{"formula": "La4Pt3Au", "sg": "Pmm2", "case": "neutral missing lanthanum atom (v_La) (next to 7 Pt), vs. pure elements, 32 atoms/cell", "xc": "DFT-PBEsol", "E_f [eV]": 3.20}
{"formula": "TiVWMn", "sg": "F-43m", "case": "lithium-for-manganese substitution (Li_Mn), 1 in every 8 substituted", "xc": "vdW-DF-C09", "remark": "doubtful: it includes the strain energy of another functional's geometry", "substitution energy [eV]": 2.43}
{"formula": "Pd2CuSn", "sg": "P4/mmm", "case": "Bi substituting for Sn, 1 in 8", "xc": "r2SCAN+SOC", "electronic density of states near the Fermi level (within about 0.4 eV) [states/eV per atom]": 0.419}
{"formula": "La6GeAs3S2", "sg": "P-1", "case": "Al substituting for As (site 2 of 2), 1 in 9", "xc": "DFT (r2SCAN)", "a-axis lattice constant [Å]": 4.341, "b lattice parameter [Å]": 8.685, "lattice parameter c [Å]": 9.677, "mean distance between the dopant and its 6 nearest neighbours [Å]": 3.135, "change in average atomic volume [%]": 0.631}
{"formula": "Y3PdNiCuAl3", "sg": "P3", "case": "neutral yttrium on the aluminum site (Y_Al), 27-atom supercell", "xc": "DFT (r2SCAN)", "electronic density of states near the Fermi level (within about 0.4 eV) [states/eV per atom]": 0.610}
{"formula": "W2Mo3S2Se8", "case": "tantalum-for-tungsten substitution (Ta_W) (next to 6 Se) in a sheet, 16.7% Ta-doped", "xc": "DFT (r2SCAN)", "work function φ [eV]": 5.60}
{"formula": "Mg3Au2InGe3", "sg": "Cm", "xc": "DFT (LDA)", "electronic density of states near the Fermi level (within about 0.4 eV) [states/eV per atom]": 0.314}
{"formula": "CaSbO4(100) surface", "sg": "P-1", "case": "15.4 Å thick", "xc": "hybrid DFT (HSE06)", "calculated E_g^dir [eV]": 4.099}
{"formula": "NaLiO2(11-20) surface", "sg": "P63/mmc", "case": "8.2 Å thick", "xc": "r2SCAN+D4", "conduction band minimum below the vacuum level [eV]": 1.71}
{"formula": "ScZr2N3(10-10) surface", "sg": "P-3m1", "case": "5.5 Å thick", "xc": "DFT-PBEsol", "surface energy per unit area [J/m2]": 3.30}
{"formula": "Ta2Si(100) surface", "sg": "Pnma", "case": "16.8 Å thick", "xc": "DFT (r2SCAN)", "surface energy per unit area [J/m2]": 3.40}
{"formula": "Hf2TaSSe5", "sg": "Cm", "case": "nanosheet, 2-layer slab", "xc": "r2SCAN+D3(BJ)", "avg. NN distance r_NN [Å]": 2.584, "geometric thickness (center to center of the outermost atoms) [Å]": 9.430, "average spacing between adjacent layers [Å]": 6.193}
{"formula": "Rb3KCu2P2", "sg": "Pm", "case": "neutral missing phosphorus atom (v_P) (8-fold site), vs. pure elements, 32 atoms/cell", "xc": "N12", "remark": "doubtful: it includes the strain energy of another functional's geometry", "E_f [eV]": 3.36}
{"formula": "FeRhNi6", "sg": "P-6m2", "xc": "hybrid DFT (HSE06)", "electronic density of states near the Fermi level (within about 0.4 eV) [states/eV per atom]": 0.330, "spin polarization P close to the Fermi level [%]": -40.32, "highest spin moment of any atom [μ_B]": 3.457}
{"formula": "Sc8RuCu2(110) surface", "sg": "C2/m", "case": "13.4 Å thick", "xc": "optB86b-vdW", "remark": "doubtful: it includes the strain energy of another functional's geometry", "surface energy per unit area [J/m2]": 1.62}
{"formula": "Zr4Ag(110) surface", "sg": "I4/m", "case": "5.0 Å thick", "xc": "DFT (LDA)", "work function φ [eV]": 2.95}
{"formula": "BaCaAu2Sb2", "sg": "P-3m1", "case": "neutral missing barium atom (v_Ba), 24-atom supercell", "xc": "DFT-PBEsol", "calculated highest occupied to lowest unoccupied eigenvalue gap [eV]": 0.000}
{"formula": "cubic Laves phase YbPt2", "case": "neutral missing platinum atom (v_Pt), 24-atom supercell", "xc": "DFT (LDA)", "remark": "doubtful", "electronic density of states near the Fermi level (within about 0.4 eV) [states/eV per atom]": 4.209}
{"formula": "Zr3NbTe8", "sg": "R-3m", "xc": "DFT (r2SCAN)", "remark": "doubtful: it includes the strain energy of another functional's geometry", "E_form [eV/atom]": -0.90}
{"formula": "NiCu2In", "sg": "P4/mmm", "xc": "DFT (r2SCAN)", "electronic density of states near the Fermi level (within about 0.4 eV) [states/eV per atom]": 0.432}
{"formula": "TiRu2Ni2Al3", "sg": "Cm", "case": "molybdenum-for-titanium substitution (Mo_Ti), 1 in every 4 substituted", "xc": "DFT (LDA)", "remark": "doubtful: it includes the strain energy of another functional's geometry", "substitution energy [eV]": 2.13}
{"formula": "Pt2OCl2", "sg": "I41/amd", "xc": "hybrid DFT (HSE06)", "calculated electronic band gap [eV]": 2.74}
{"formula": "Mg4PtSi2(11-20) surface", "sg": "R-3m", "case": "11.0 Å thick", "xc": "hybrid DFT (HSE06)", "calculated electronic band gap [eV]": 0.00}
{"formula": "MgSc2Pd3", "sg": "P4/mmm", "xc": "r2SCAN+rVV10", "electronic density of states near the Fermi level (within about 0.4 eV) [states/eV per atom]": 0.524}
{"formula": "Nb2Rh3Zn(110) surface", "sg": "P4/mmm", "case": "8.1 Å thick", "xc": "v2-sregTM", "work function φ [eV]": 4.59}
{"formula": "In3BiSb2S6", "sg": "Cm", "xc": "vdW-DF2", "volume per atom [A^3/atom]": 30.1}
{"formula": "Mg2Ni4C(001) surface", "sg": "I41/amd", "case": "5.6 Å thick", "xc": "DFT-PBEsol", "work function φ [eV]": 4.17}
{"formula": "La5TaNbO12", "sg": "C2", "xc": "DFT-PBEsol", "electronic density of states near the Fermi level (within about 0.4 eV) [states/eV per atom]": 0.102, "mixing enthalpy with respect to C2/m La5Nb2O12 and C2/m La5Ta2O12 [meV/atom]": -2.062}
{"formula": "Cs4Cl3Br", "sg": "I4/mmm", "case": "neutral Cl-on-Br antisite, 32-atom cell, from the pure elements", "xc": "PET-OMat-S (machine-learned potential)", "E_f [eV]": -0.44}
{"formula": "Nb14PtSn", "sg": "Cmmm", "case": "neutral tin on the niobium site (Sn_Nb) (site 5 of 6), 32-atom supercell", "xc": "DFT-PBEsol", "electronic density of states near the Fermi level (within about 0.4 eV) [states/eV per atom]": 0.909}
{"formula": "Cd5ZnS4Te2", "sg": "P3m1", "case": "neutral S vacancy (site 1 of 4), 36-atom cell, from the pure elements", "xc": "SevenNet-l3i5 (machine-learned potential)", "E_f [eV]": 2.79}
{"formula": "Pd5AuIn6(001) surface", "sg": "P2/m", "case": "20.9 Å thick", "xc": "optB88-vdW", "work function φ [eV]": 4.71}